Calculated properties

Within rigid-ion Morse (force field), 9R-BaGeO3 is found to have a θD from the mean sound velocity of 458.2 K.
Within MACE-MPA-0 (machine-learned potential), NaLiTa2O6 (No. 146) is found to have an elastic tensor component C44 of 65.31 GPa, a Poisson's ratio (Hill) of 0.222, a speed of sound (longitudinal, polycrystalline) of 5.345 km/s, an aggregate shear-wave velocity VS of 3.196 km/s and a θD from the mean sound velocity of 463.6 K.
Cu2InGaO4 (No. 164) (+2.4% uniaxial strain along [1-100]) was studied in GGA-PBEsol (remark: doubtful), where its orientationally averaged effective hole mass (harmonic average) equals 2.689 mₑ.
In2NAs (No. 160) was studied in PET-OMat-S (machine-learned potential), where its lowest optical phonon frequency at Γ (imaginary shown as negative) equals 53.37 cm^-1.
Within rVV10, Sn2TeSe (No. 26) is found to have a mean atomic volume of 31.7 Å³/atom.
Within MACE-MPA-0 (machine-learned potential), NaBaCePO6 (No. 216) is found to have a Hill shear modulus of 44.52 GPa, a VRH Young's modulus of 120.2 GPa, an elastic tensor component C11 of 236.8 GPa, an elastic tensor component C12 of 82.72 GPa, an elastic tensor component C44 of 30.33 GPa and a Poisson's ratio (Hill) of 0.350.
Within GGA-PBE, C15 HfZn2 (Fd-3m) is found to have a DOS within ~0.2 eV of EF of 1.179 states/eV per atom, a Hill shear modulus of 56.91 GPa, a VRH Young's modulus of 145.8 GPa, an elastic tensor component C11 of 185.9 GPa, an elastic tensor component C12 of 73.68 GPa and an elastic tensor component C44 of 57.45 GPa.
Within rev-vdW-DF2, GeWS3Se (No. 156) is found to have a DOS within ~0.2 eV of EF of 0.346 states/eV per atom.